Relaxed structures from a DFT study of a Si vacancy near the interface of Si3N4 on Si(111)

They can include metastable forms and reference structures, such as a clean host or a free molecule. Learned potentials proposed many of the starting structures, and made any amorphous part.

A periodic cell (H25N83Si171, charge +1, net moment 1 μB), relaxed in HSE06:
279
Lattice="11.5491 0 0 0 13.3358 0 -0.9832 0.6514 26.3475" pbc="T T T"
Si 7.413 6.499 0.436
Si 1.602 3.388 0.499
Si 11.124 6.688 0.474
Si 3.6 6.939 0.585
Si 3.484 0.189 0.742
Si 11.207 0.312 0.724
Si 5.271 3.61 0.668
Si 1.767 10.188 0.662
Si 5.677 10.21 0.717
Si 9.304 10.24 0.926
Si 9.349 3.381 0.969
Si 7.469 0.194 1.144
Si 1.628 5.694 1.188
Si 11.301 9.006 1.27
Si 7.462 8.852 1.388
Si 3.486 2.387 1.548
Si 5.428 5.762 1.52
Si 3.669 9.119 1.473
Si 1.565 12.406 1.483
Si 7.254 2.492 1.59
Si 9.305 5.659 1.579
Si 5.451 12.41 1.55
Si 11.319 2.411 1.714
Si 9.413 12.43 1.796
Si 1.656 5.715 3.673
Si 11.313 9.038 3.721
Si 7.434 9.001 3.792
Si 3.621 9.096 3.838
Si 3.547 2.411 3.901
Si 7.37 2.446 3.937
Si 9.33 5.729 3.926
Si 5.497 5.768 3.888
Si 1.62 12.423 3.86
Si 5.468 12.434 3.895
Si 11.291 2.404 4.024
Si 9.411 12.414 4.08
Si 1.681 7.933 4.543
Si 3.551 4.64 4.634
Si 9.386 7.97 4.613
Si 7.407 11.27 4.602
Si 1.66 1.281 4.739
Si 5.469 1.314 4.716
Si 9.313 1.33 4.745
Si 7.396 4.647 4.726
Si 11.299 4.653 4.652
Si 5.507 7.979 4.676
Si 11.32 11.237 4.686
Si 3.555 11.319 4.652
Si 1.686 7.948 6.938
Si 3.569 4.628 7.027
Si 11.272 4.641 7.021
Si 5.497 7.992 7.029
Si 9.372 7.972 6.976
Si -0.244 11.306 7.028
Si 7.4 11.307 6.98
Si 3.575 11.355 7.013
Si 1.659 1.305 7.086
Si 5.492 1.328 7.074
Si 9.318 1.317 7.096
Si 7.414 4.649 7.077
Si 1.68 10.185 7.733
Si 9.345 10.204 7.713
Si -0.282 0.215 7.846
Si 1.63 3.534 7.843
Si 3.591 6.838 7.807
Si -0.244 6.86 7.757
Si 7.425 6.886 7.781
Si 5.479 10.225 7.806
Si 3.586 0.232 7.89
Si 5.501 3.542 7.897
Si 9.336 3.531 7.873
Si 7.388 13.52 7.868
Si 9.347 10.215 10.04
Si -0.242 6.857 10.104
Si 7.412 6.895 10.125
Si 1.683 10.226 10.057
Si -0.279 0.257 10.222
Si 1.607 3.556 10.217
Si 3.613 6.808 10.179
Si 5.468 10.24 10.169
Si 3.588 0.296 10.261
Si 9.319 3.514 10.254
Si 5.541 3.564 10.299
Si 7.376 13.515 10.262
Si -0.255 9.108 10.726
Si 3.545 9.05 10.841
Si 7.431 9.126 10.841
Si 9.338 5.785 10.856
Si 9.353 12.4 10.883
Si 1.674 12.451 10.896
Si 1.658 5.769 11.001
Si 3.564 2.563 11.083
Si 5.564 5.782 11.106
Si 5.426 12.427 11.103
Si 7.422 2.371 11.175
Si -0.313 2.476 11.151
Si -0.209 9 13.014
Si 9.344 5.859 13.17
Si 3.477 9.049 13.155
Si 7.406 9.17 13.158
Si 9.379 12.305 13.203
Si 1.641 12.524 13.227
Si 3.05 3.115 13.357
Si 1.869 5.491 13.361
Si 5.709 5.823 13.514
Si 5.3 12.446 13.513
Si -0.47 2.597 13.605
Si 7.464 2.29 13.651
Si 9.368 8.092 13.881
Si -0.17 11.212 13.887
Si 5.465 8.143 13.992
Si 7.376 11.353 14.003
Si 1.505 1.475 14.072
Si 1.615 7.903 14.095
Si -0.273 5.047 14.168
Si 3.356 11.148 14.169
Si 9.492 1.006 14.315
Si 7.686 4.628 14.323
Si 5.356 1.323 14.503
N 4.169 2.64 14.629
H 7.547 11.145 15.471
N 9.704 8.228 15.598
N 5.414 8.716 15.622
N 0.17 11.17 15.625
N 1.984 1.482 15.755
H 7.229 2.022 15.844
N -0.508 5.859 15.807
N 1.08 8.377 15.791
N 3.018 10.452 15.813
N 9.871 13.54 15.875
N 8.201 4.717 16.005
H 9.408 9.116 15.991
N 4.873 0.865 16.196
Si 3.551 1.998 16.154
H 6.17 8.374 16.208
Si -0.404 7.6 16.301
Si 1.359 10.063 16.313
H 1.48 0.921 16.444
Si 4.327 9.58 16.621
H -0.214 3.127 16.683
Si 9.801 4.971 16.651
Si -0.54 12.348 16.658
N 7.129 2.207 16.838
N 10.393 3.376 16.948
Si 7.231 3.891 17.23
Si 8.845 13.305 17.243
N 7.144 12.958 17.346
Si 6.029 1.028 17.44
N 5.795 4.697 17.398
H 2.156 5.386 17.471
H 3.236 7.649 17.486
H 8.196 7.859 17.526
H 3.548 12.416 17.581
N 3.475 2.89 17.665
N 5.246 10.554 17.694
N 9.736 11.862 17.695
N 0.679 13.038 17.723
Si 4.291 4.407 17.828
N 3.681 8.508 17.784
N 2.985 5.509 18.034
N 10.859 8.141 18.039
N 1.019 10.368 18.016
Si 6.65 11.463 18.067
N 9.604 5.796 18.152
H 0.254 0.462 18.251
Si 9.737 2.679 18.352
Si 9.293 7.423 18.381
N 9.44 1.009 18.468
N 7.883 10.325 18.54
N 3.24 12.142 18.509
N 8.248 3.579 18.638
Si 1.575 11.906 18.697
H 10.073 5.369 18.941
N 5.125 1.375 19.026
Si 0.098 9.324 19.035
Si 4.466 11.14 19.181
Si 9.268 11.183 19.158
Si 3.742 2.439 19.328
H 0.143 3.527 19.311
Si 4.442 8.383 19.298
N 6.131 8.095 19.374
H 7.343 1.06 19.532
N -0.553 2.832 19.549
N 5.905 12.036 19.498
Si 2.993 5.626 19.738
Si 7.358 9.227 19.683
H 1.565 1.824 19.857
Si 8.698 0.638 19.957
N 4.139 4.174 19.986
N 8.487 7.755 19.986
N 10.358 10.124 20.018
N 3.682 7.129 20.138
Si 7.843 4.153 20.159
N 6.649 5.394 20.245
Si 5.578 13.538 20.192
N 4.126 9.805 20.269
N 8.598 12.3 20.321
N 2.409 2.02 20.394
N 1.183 8.994 20.361
N 1.504 11.945 20.428
Si 6.849 6.997 20.46
N 1.508 6.112 20.562
H 9.09 7.864 20.806
N 9.317 4.505 20.937
Si 2.198 7.706 20.857
Si 10.369 3.103 21.119
Si 5.543 4.393 21.146
N 9.153 1.778 21.179
N 6.785 3.212 21.18
N 7.202 9.909 21.215
N 4.367 12.916 21.264
Si 1.352 10.48 21.376
N 6.557 0.634 21.567
Si 2.753 12.502 21.597
Si 7.74 11.518 21.716
N 0.412 3.897 21.826
Si 10.214 10.073 21.793
Si 7.593 1.936 21.967
Si 0.681 5.567 21.954
Si 3.765 9.658 22.037
N 6.524 7.332 22.126
Si 2.027 2.007 22.156
N 2.731 10.941 22.338
N 2.726 8.272 22.39
Si 9.427 5.034 22.522
Si 6.595 8.955 22.543
N 0.145 10.425 22.526
N -0.828 6.176 22.562
N 9.118 11.138 22.602
Si 5.48 13.114 22.575
N 2.408 13.72 22.686
N 5.17 4.959 22.784
N 9.61 8.671 22.757
N 6.531 11.875 23.005
H 2.634 5.523 23.128
N 5.077 9.542 23.061
N 0.572 1.9 23.182
N 3.301 2.716 23.194
N 9.948 3.552 23.323
N 8.051 5.491 23.309
N 1.711 5.911 23.305
Si 6.449 6.087 23.362
Si 0.105 3.509 23.51
N 7.784 1.9 23.66
Si 10.481 7.466 23.673
Si 1.975 7.567 23.798
Si 8.899 9.895 23.791
Si 3.267 1.092 23.974
Si 4.372 3.857 23.959
N 4.931 13.913 23.984
N 0.419 8.207 24.145
N 7.28 9.509 24.075
Si 5.945 10.639 24.074
Si 0.177 9.943 24.188
Si 6.326 1.526 24.549
Si 9.114 2.647 24.563
N 5.571 2.988 24.837
Si 0.565 1.686 24.89
N 10.156 10.145 24.911
Si 8.341 5.697 24.997
H 3.892 8.029 24.993
H 2.009 11.192 24.975
N 6.712 6.428 25.127
N 9.665 6.872 25.135
N 0.612 3.474 25.166
H 6.241 3.662 25.199
N 2.958 7.687 25.191
H 4.935 12.241 25.211
N 2.153 0.987 25.345
N 10.332 1.458 25.337
N 3.88 4.714 25.348
H 3.37 5.586 25.291
N 1.113 10.833 25.274
H 10.105 11.067 25.325
N 5.056 11.242 25.376
N 8.562 4.028 25.563
H 7.634 13.328 25.598
H 8.134 11.274 25.832
N 7.03 0.762 25.853

A periodic cell (H25N83Si171), relaxed in HSE06:
279
Lattice="11.5491 0 0 0 13.3358 0 -0.9832 0.6514 26.3475" pbc="T T T"
Si 7.437 6.498 0.442
Si 1.616 3.398 0.488
Si 11.142 6.681 0.456
Si 3.611 6.927 0.547
Si 11.238 0.324 0.735
Si 5.282 3.602 0.692
Si 1.781 10.182 0.654
Si 5.692 10.21 0.712
Si 3.498 0.197 0.777
Si 9.325 10.249 0.926
Si 9.353 3.387 1
Si 7.497 0.197 1.155
Si 1.643 5.697 1.187
Si 11.315 9.003 1.261
Si 7.482 8.859 1.387
Si 5.442 5.768 1.515
Si 3.686 9.111 1.456
Si 1.582 12.404 1.499
Si 3.488 2.397 1.574
Si 7.263 2.491 1.615
Si 9.328 5.666 1.595
Si 5.473 12.414 1.551
Si 11.337 2.424 1.726
Si 9.443 12.437 1.805
Si 1.673 5.729 3.678
Si 11.328 9.055 3.717
Si 7.453 9.02 3.79
Si 3.638 9.11 3.832
Si 3.559 2.43 3.923
Si 9.355 5.745 3.945
Si 5.513 5.785 3.889
Si 1.638 12.441 3.877
Si 5.489 12.453 3.897
Si 11.315 2.422 4.041
Si 7.385 2.459 3.958
Si 9.432 12.433 4.087
Si 1.695 7.951 4.538
Si 3.568 4.659 4.649
Si 9.403 7.991 4.618
Si 7.426 11.291 4.604
Si 5.482 1.33 4.735
Si 7.413 4.664 4.741
Si 11.326 4.668 4.684
Si 5.525 7.998 4.675
Si 3.576 11.338 4.661
Si 11.338 11.254 4.694
Si 1.68 1.302 4.776
Si 9.334 1.349 4.76
Si 1.695 7.974 6.93
Si 3.588 4.655 7.045
Si 5.513 8.02 7.028
Si 9.384 8.003 6.98
Si -0.228 11.337 7.033
Si 7.415 11.34 6.98
Si 3.594 11.394 7.029
Si 1.688 1.344 7.131
Si 9.34 1.342 7.111
Si 5.507 1.355 7.095
Si -0.24 4.662 7.063
Si 7.433 4.667 7.098
Si 1.695 10.211 7.723
Si 9.356 10.239 7.712
Si -0.234 6.894 7.767
Si 3.601 6.873 7.798
Si 7.44 6.91 7.786
Si 5.498 10.253 7.805
Si -0.259 0.245 7.865
Si 7.407 0.214 7.884
Si 3.612 0.27 7.949
Si 1.674 3.57 7.927
Si 5.511 3.566 7.928
Si 9.363 3.554 7.898
Si 1.697 10.264 10.039
Si 9.357 10.268 10.034
Si -0.236 6.907 10.114
Si 7.434 6.926 10.13
Si -0.248 0.298 10.238
Si 3.61 6.862 10.16
Si 5.488 10.276 10.163
Si 3.628 0.366 10.343
Si 9.355 3.535 10.28
Si 1.669 3.615 10.33
Si 5.547 3.59 10.338
Si 7.399 13.554 10.279
Si -0.252 9.165 10.72
Si 3.558 9.099 10.827
Si 7.449 9.157 10.829
Si 9.355 5.809 10.876
Si 9.378 12.447 10.899
Si 1.706 12.479 10.884
Si 1.668 5.862 11.048
Si 5.554 5.83 11.079
Si 5.463 12.445 11.134
Si 7.444 2.411 11.199
Si -0.262 2.512 11.184
Si 3.609 2.637 11.282
Si -0.29 9.126 13.005
Si 3.444 9.108 13.136
Si 7.416 9.14 13.141
Si 9.348 5.835 13.194
Si 9.388 12.392 13.221
Si 1.666 12.484 13.202
Si 1.873 5.868 13.412
Si 5.585 5.86 13.481
Si 5.391 12.342 13.546
Si -0.276 2.601 13.628
Si 7.46 2.293 13.67
Si 3.596 2.688 13.787
Si 9.363 8.072 13.879
Si -0.196 11.29 13.906
Si 5.418 8.178 13.967
Si 7.453 11.299 14.024
Si 1.672 1.344 14.117
Si 1.515 8.088 14.069
Si -0.187 5.071 14.212
Si 3.377 11.165 14.179
Si 9.552 1.095 14.341
Si 7.603 4.625 14.34
Si 5.319 1.192 14.409
N 3.508 3.435 15.423
H 7.638 11.084 15.489
N 9.672 8.229 15.596
N 5.415 8.782 15.583
N 0.154 11.232 15.64
N 1.943 1.137 15.812
H 7.152 1.98 15.805
N -0.547 5.872 15.819
N 1.026 8.44 15.79
N 2.997 10.472 15.813
N 9.847 13.568 15.882
N 8.086 4.769 16.014
H 9.369 9.118 15.979
N 4.822 1.029 16.144
H 6.198 8.473 16.151
Si 3.327 1.938 16.349
Si -0.43 7.617 16.31
Si 1.329 10.106 16.324
H 1.451 0.526 16.461
Si 9.711 4.989 16.625
Si 4.308 9.594 16.608
H -0.311 3.161 16.677
Si -0.594 12.375 16.689
N 7.212 2.138 16.809
N 10.261 3.366 16.838
Si 3.97 4.197 17.01
Si 7.091 3.851 17.195
Si 8.766 13.338 17.22
N 5.569 4.447 17.276
N 7.069 12.954 17.321
Si 5.981 1.068 17.42
H 3.269 7.608 17.428
H 1.999 5.435 17.502
H 8.184 7.859 17.532
H 3.509 12.381 17.586
N 3.681 8.485 17.734
N 5.221 10.553 17.695
N 9.659 11.875 17.674
N 3.233 2.763 17.829
N 0.608 13.01 17.806
N 2.949 5.396 17.853
N 10.837 8.133 18.042
N 0.997 10.37 18.028
N 9.561 5.785 18.145
Si 6.62 11.465 18.075
H 0.259 0.5 18.282
Si 9.619 2.689 18.27
Si 9.273 7.411 18.391
N 9.393 1.012 18.453
N 7.857 10.324 18.545
N 3.213 12.125 18.522
N 8.137 3.584 18.611
Si 1.55 11.896 18.738
H 10.057 5.343 18.91
N 5.14 1.394 19.029
Si 0.086 9.308 19.039
H 0.117 3.52 19.134
Si 9.245 11.187 19.15
Si 4.443 8.352 19.248
Si 4.447 11.125 19.189
Si 3.764 2.52 19.407
N -0.622 2.887 19.407
N 6.132 8.088 19.361
N 5.882 12.027 19.514
H 7.329 1.052 19.553
Si 3.083 5.514 19.584
Si 7.352 9.216 19.686
H 1.644 1.712 19.918
Si 8.687 0.64 19.955
N 3.688 7.065 20.025
N 8.474 7.741 19.991
N 10.349 10.127 20.009
Si 7.772 4.149 20.149
N 4.069 4.13 20.183
N 6.582 5.385 20.241
N 4.118 9.761 20.247
Si 5.572 13.549 20.193
N 1.182 8.948 20.347
N 8.593 12.299 20.325
N 1.53 6.043 20.45
N 2.455 1.948 20.483
Si 6.823 6.979 20.455
N 1.516 11.915 20.466
Si 2.215 7.619 20.77
H 9.077 7.839 20.813
N 9.26 4.496 20.919
Si 10.36 3.137 20.982
N 9.165 1.798 21.157
N 6.758 3.216 21.212
Si 5.484 4.386 21.182
N 7.21 9.897 21.22
N 4.371 12.918 21.291
Si 1.367 10.427 21.374
N 6.568 0.634 21.579
Si 2.77 12.458 21.643
Si 7.743 11.511 21.718
N 0.307 3.883 21.754
Si 0.662 5.537 21.834
Si 10.214 10.068 21.784
Si 7.603 1.95 21.969
Si 3.775 9.589 22.014
N 6.527 7.316 22.127
Si 2.093 1.924 22.199
N 2.755 8.181 22.325
N 2.746 10.871 22.343
Si 9.431 5.014 22.507
N -0.834 6.18 22.49
Si 6.608 8.936 22.543
N 0.15 10.395 22.518
N 9.124 11.131 22.605
Si 5.497 13.112 22.587
N 9.609 8.663 22.747
N 5.183 4.957 22.841
N 2.429 13.642 22.781
H 2.611 5.455 23.02
N 6.535 11.857 23.005
N 5.083 9.511 23.054
N 0.627 1.924 23.191
N 3.351 2.663 23.236
N 1.689 5.842 23.216
N 8.062 5.487 23.313
N 9.958 3.606 23.403
Si 6.459 6.076 23.373
Si 0.108 3.526 23.472
Si 10.491 7.442 23.631
N 7.814 1.904 23.667
Si 1.978 7.497 23.732
Si 8.906 9.881 23.787
Si 3.307 1.059 24.032
Si 4.397 3.833 23.989
N 4.974 13.888 24.026
N 0.438 8.168 24.107
N 7.287 9.497 24.076
Si 5.944 10.618 24.064
Si 0.191 9.903 24.175
Si 6.364 1.522 24.564
Si 9.132 2.667 24.588
Si 0.604 1.726 24.901
N 5.603 2.976 24.877
H 3.903 7.909 24.938
N 10.171 10.113 24.907
Si 8.36 5.689 24.993
H 2.02 11.152 24.961
N 6.737 6.433 25.141
N 9.692 6.856 25.12
N 2.951 7.625 25.145
N 0.639 3.501 25.154
H 6.281 3.652 25.222
H 4.962 12.232 25.202
H 3.356 5.543 25.303
N 1.123 10.802 25.266
H 10.133 11.037 25.315
N 2.173 1.002 25.389
N 10.367 1.48 25.357
N 3.88 4.68 25.376
N 5.066 11.23 25.371
N 8.546 4.03 25.599
H 7.684 13.339 25.621
H 8.161 11.286 25.833
N 7.083 0.776 25.872

A periodic cell (H25N83Si171), relaxed in HSE06:
279
Lattice="11.5491 0 0 0 13.3358 0 -0.9832 0.6514 26.3475" pbc="T T T"
Si 7.438 6.503 0.446
Si 1.616 3.396 0.494
Si 11.144 6.686 0.458
Si 3.614 6.928 0.556
Si 11.232 0.32 0.739
Si 5.284 3.602 0.703
Si 1.781 10.184 0.65
Si 5.693 10.209 0.708
Si 3.497 0.193 0.789
Si 9.323 10.244 0.925
Si 9.351 3.388 1
Si 7.498 0.194 1.154
Si 1.644 5.697 1.185
Si 11.315 9.003 1.259
Si 7.48 8.857 1.388
Si 5.445 5.769 1.519
Si 3.685 9.11 1.452
Si 1.578 12.399 1.501
Si 5.475 12.409 1.549
Si 3.488 2.394 1.576
Si 7.265 2.486 1.613
Si 9.329 5.668 1.591
Si 11.333 2.421 1.724
Si 9.44 12.428 1.808
Si 1.67 5.719 3.669
Si 11.323 9.041 3.716
Si 7.453 9.005 3.792
Si 3.636 9.09 3.822
Si 3.557 2.415 3.92
Si 9.354 5.736 3.933
Si 5.513 5.775 3.885
Si 1.631 12.42 3.875
Si 5.489 12.431 3.892
Si 7.386 2.445 3.952
Si 11.309 2.409 4.034
Si 9.429 12.416 4.089
Si 1.69 7.938 4.534
Si 3.566 4.648 4.633
Si 9.401 7.974 4.625
Si 3.573 11.311 4.643
Si 7.425 11.271 4.609
Si 5.483 1.31 4.716
Si 7.415 4.654 4.721
Si 11.32 4.657 4.663
Si 5.525 7.985 4.673
Si 11.332 11.234 4.697
Si 1.672 1.282 4.757
Si 9.332 1.332 4.756
Si 1.688 7.956 6.926
Si -0.251 4.644 7.033
Si 3.584 4.636 7.019
Si 5.515 7.998 7.026
Si 9.381 7.973 6.992
Si -0.238 11.307 7.038
Si 3.591 11.346 7.001
Si 7.414 11.31 6.985
Si 1.677 1.31 7.104
Si 5.508 1.322 7.066
Si 9.336 1.32 7.105
Si 7.435 4.652 7.067
Si 1.689 10.19 7.729
Si 9.351 10.204 7.73
Si -0.231 6.863 7.771
Si 3.596 6.854 7.778
Si 7.433 6.881 7.795
Si 5.495 10.227 7.811
Si -0.266 0.215 7.857
Si 3.606 0.217 7.877
Si 1.658 3.544 7.868
Si 5.519 3.541 7.866
Si 9.356 3.538 7.873
Si 7.404 13.523 7.875
Si 3.615 6.83 10.134
Si -0.231 6.861 10.123
Si 7.414 6.88 10.144
Si 1.689 10.235 10.052
Si 9.346 10.215 10.057
Si -0.259 0.26 10.23
Si 3.62 0.268 10.238
Si 1.66 3.565 10.248
Si 5.487 10.239 10.175
Si 5.546 3.55 10.251
Si 9.341 3.522 10.25
Si 7.393 13.525 10.268
Si -0.247 9.118 10.73
Si 3.55 9.063 10.829
Si 9.35 5.787 10.877
Si 7.433 9.107 10.858
Si 9.367 12.405 10.894
Si 1.697 12.454 10.899
Si 1.692 5.798 11.013
Si -0.28 2.492 11.128
Si 3.608 2.507 11.067
Si 5.53 5.768 11.058
Si 5.452 12.421 11.119
Si 7.434 2.393 11.162
Si -0.226 9.064 13.018
Si 3.456 9.12 13.141
Si 9.36 5.841 13.195
Si 7.345 9.064 13.178
Si 9.372 12.317 13.214
Si 1.696 12.583 13.232
Si 3.589 2.936 13.426
Si 2.039 5.695 13.379
Si 5.249 5.644 13.466
Si 5.348 12.447 13.541
Si 7.474 2.325 13.637
Si -0.331 2.602 13.565
N 3.609 4.776 13.6
Si 9.368 8.085 13.879
Si -0.154 11.283 13.893
Si 5.34 8.044 13.987
Si 7.381 11.279 14.01
Si 1.698 1.558 14.058
Si 1.6 7.999 14.093
Si -0.167 5.046 14.191
Si 3.374 11.191 14.182
Si 9.535 1.046 14.303
Si 7.54 4.662 14.316
Si 5.282 1.393 14.362
H 7.565 11.091 15.48
N 9.692 8.227 15.597
N 5.349 8.669 15.603
N 0.155 11.216 15.632
N 1.938 1.498 15.764
H 7.192 2.016 15.799
N -0.532 5.864 15.8
N 1.058 8.416 15.794
N 3.002 10.47 15.81
N 9.848 13.57 15.863
N 8.064 4.789 16.001
H 9.393 9.116 15.985
N 4.807 1.222 16.097
H 6.093 8.297 16.187
Si 3.366 2.229 16.326
Si -0.413 7.607 16.305
Si 1.337 10.1 16.319
H 1.477 0.842 16.395
H -0.325 3.166 16.636
Si 9.701 5 16.596
Si 4.298 9.572 16.614
Si -0.58 12.384 16.67
N 7.229 2.168 16.805
N 10.255 3.382 16.83
Si 7.114 3.872 17.212
Si 3.977 4.226 17.223
Si 8.767 13.355 17.206
N 7.053 12.983 17.292
Si 5.969 1.121 17.392
N 5.588 4.462 17.374
H 3.24 7.622 17.477
H 8.187 7.892 17.524
H 1.989 5.411 17.617
H 3.521 12.416 17.585
N 5.227 10.551 17.676
N 9.672 11.896 17.668
N 0.651 13.042 17.74
N 3.658 8.499 17.772
N 3.177 2.781 17.942
N 2.939 5.44 17.966
N 10.851 8.137 18.04
N 0.996 10.389 18.02
N 9.557 5.805 18.115
Si 6.619 11.481 18.05
H 0.307 0.534 18.219
Si 9.634 2.705 18.268
N 9.402 1.027 18.441
Si 9.276 7.43 18.376
N 7.859 10.342 18.532
N 3.224 12.134 18.512
N 8.157 3.601 18.621
Si 1.558 11.922 18.714
H 10.079 5.37 18.866
N 5.146 1.413 19.024
Si 0.093 9.323 19.034
H 0.134 3.532 19.129
Si 9.249 11.2 19.139
Si 4.454 11.13 19.174
Si 4.44 8.36 19.277
N -0.607 2.903 19.407
N 6.132 8.095 19.361
H 7.341 1.067 19.544
Si 3.758 2.511 19.482
N 5.886 12.037 19.495
Si 3.08 5.534 19.69
Si 7.352 9.231 19.674
Si 8.699 0.653 19.945
H 1.63 1.774 19.953
N 8.478 7.754 19.98
N 10.351 10.138 20.001
N 3.698 7.088 20.09
Si 7.785 4.161 20.159
Si 5.588 13.559 20.177
N 4.068 4.134 20.251
N 6.592 5.394 20.259
N 1.188 8.973 20.346
N 4.127 9.782 20.254
N 8.598 12.312 20.313
N 1.516 11.944 20.449
N 2.446 1.937 20.535
N 1.531 6.07 20.503
Si 6.831 6.991 20.459
Si 2.209 7.652 20.803
H 9.084 7.855 20.799
N 9.274 4.511 20.926
Si 10.372 3.153 20.983
N 9.18 1.808 21.151
N 6.774 3.224 21.224
Si 5.504 4.395 21.212
N 7.211 9.91 21.21
N 4.377 12.952 21.279
Si 1.368 10.459 21.365
N 6.584 0.637 21.569
Si 2.776 12.488 21.63
Si 7.744 11.526 21.707
N 0.317 3.894 21.775
Si 10.217 10.082 21.778
Si 0.663 5.55 21.879
Si 7.619 1.952 21.969
Si 3.773 9.615 22.02
N 6.535 7.33 22.131
Si 2.089 1.921 22.239
N 2.749 10.902 22.329
N 2.74 8.22 22.351
Si 9.434 5.021 22.518
N -0.835 6.191 22.51
Si 6.61 8.952 22.537
N 0.153 10.415 22.512
N 9.125 11.147 22.594
Si 5.502 13.128 22.578
N 9.614 8.679 22.746
N 2.439 13.64 22.803
N 5.195 4.966 22.863
N 6.534 11.867 22.996
H 2.608 5.468 23.074
N 5.085 9.525 23.053
N 0.616 1.914 23.205
N 3.35 2.666 23.264
N 8.065 5.497 23.319
N 1.688 5.863 23.256
N 9.956 3.608 23.41
Si 6.466 6.093 23.383
Si 0.102 3.517 23.485
Si 10.488 7.459 23.641
N 7.822 1.9 23.667
Si 1.975 7.521 23.755
Si 8.908 9.9 23.78
Si 4.405 3.836 24.006
N 4.985 13.893 24.025
Si 3.317 1.057 24.052
N 0.432 8.19 24.119
N 7.29 9.513 24.07
Si 5.946 10.632 24.059
Si 0.19 9.925 24.171
Si 6.374 1.524 24.566
Si 9.132 2.668 24.594
Si 0.603 1.719 24.915
N 5.613 2.978 24.885
N 10.17 10.138 24.901
Si 8.363 5.696 24.999
H 3.9 7.952 24.95
H 2.012 11.188 24.957
N 6.741 6.445 25.146
N 9.69 6.867 25.125
N 0.639 3.495 25.163
H 6.294 3.653 25.227
N 2.957 7.641 25.158
H 4.96 12.238 25.202
H 3.376 5.557 25.313
N 1.123 10.819 25.263
H 10.131 11.062 25.31
N 2.174 0.997 25.402
N 10.363 1.477 25.363
N 3.888 4.686 25.389
N 5.065 11.236 25.368
N 8.545 4.034 25.6
H 7.682 13.33 25.621
H 8.153 11.281 25.834
N 7.092 0.776 25.874
